Computed values

[PBEsol] Sc4Ir2Au (space group R-3m), Cd substituting for Au, 1 in 4: average DOS within approximately ±0.4 eV of the Fermi level = 0.610 states/eV per atom
[r²SCAN] monoclinic Zn₉Au₂Ca₃ (space group C2/m), neutral Au-on-Ca antisite (next to 2 Au and 14 Zn), 28-atom cell: average DOS within approximately ±0.4 eV of the Fermi level = 0.354 states/eV per atom
[HSE06] Ca3Sc2HfAs6 (space group C2/m), (010) surface, 11.8 Å film (remark: doubtful: this k-mesh is coarse for a metal): VBM depth below vacuum = 4.33 eV
[PET-OMAD-S (machine-learned potential)] Rh5Ga2Ge (space group Pbam), neutral Ge-on-Ga antisite, 32-atom cell, from the pure elements: formation enthalpy = 0.04 eV
[r²SCAN] rhombohedral SnCdO₃ (space group R3c): ΔEf = -1.63 eV per atom
[r²SCAN] monoclinic Ti₃Ba₂Se₈(110) (space group C2/m), 6.6 Å film: VBM depth below vacuum = 4.78 eV
[r²SCAN] orthorhombic CuPt₂(100) (space group Cmcm), 3.8 Å film: average DOS within approximately ±0.2 eV of the Fermi level = 1.312 states/eV per atom
[HSE06] MgYPt2Si2 (space group P-3m1), (11-20) surface, 6.3 Å film (remark: doubtful): average DOS within approximately ±0.2 eV of the Fermi level = 0.396 states/eV per atom
[HSE06] tetragonal ordered AgIn₀.₅Ga₀.₅Te₂(100) (space group I4̄2m), 15.7 Å film: VBM depth below vacuum = 4.98 eV
[TM] Mn2PtNi9 (space group Cmmm): average DOS within approximately ±0.4 eV of the Fermi level = 1.059 states/eV per atom, spin polarisation near the Fermi level = -34.17 %, highest spin moment of any atom = 3.451 μ_B
[SCAN] SrCaAg (space group I4mm), (110) surface, 10.7 Å film (remark: doubtful: it includes the strain energy of another functional's geometry): γ_surf = 0.50 J/m2
[SevenNet-0 (machine-learned potential)] tetragonal GaNbZr(100) (space group I4/mmm), 5.7 Å film: γ_surf = 1.94 J/m2
[r²SCAN+SOC] SrLaPt2P2 (space group P-3m1), (11-20) surface, 8.3 Å film: E_vac − EF = 3.70 eV
[r²SCAN] Si5C3 (space group P3m1), neutral Li interstitial, 32-atom cell: largest host-atom relaxation distance = 0.451 Å
[LDA] tetragonal ordered Hg₀.₅Zn₀.₅Se(110) (space group I4̄2d), 10.4 Å film (remark: doubtful: it includes the strain energy of another functional's geometry): γ_surf = 0.39 J/m2
[PBEsol] tetragonal AlMg₃Sr₄ (space group P4/mmm), neutral Sr vacancy (8-fold site), 32-atom cell, from the pure elements: formation enthalpy = 1.36 eV